Within PBEsol on HSE06 geometries, a complex of a F dopant on an O site and a H interstitial defect in hafnium oxide HfO2 [Pca21] (charge -1, spin 1/2, on the O site with 3 Hf at a mean 2.10 Å, about C1 symmetry, nucleus: O with 3 Hf at 2.04 to 2.14 Å and 1 H at 2.31 Å, 2.14 Å from the atom with the most spin) (remark: this charge is never the stable one; the electron may be partly the host's own) is found to have an isotropic ¹⁷O hyperfine coupling a of -14.0 MHz, an axial ¹⁷O hyperfine coupling b (A∥ = a + 2b) of -4.90 MHz, a quadrupole coupling eQVzz/h of ¹⁷O of 1.53 MHz and a net spin on the atom (in its Voronoi cell) of 0.067 electrons.